Compound; Case; Method; Remark; Work function Φ of the uncoated substrate [eV]
clean Ir(111); ordered monolayer of the thiol C6H6S (R-SH → RS* + ½ H2, R = phenyl), areal density 3.93 nm⁻², 2-molecule supercell; optB88-vdW on rev-vdW-DF2 geometries; "not checked against measurements; noisy by about 0.05 eV"; 5.78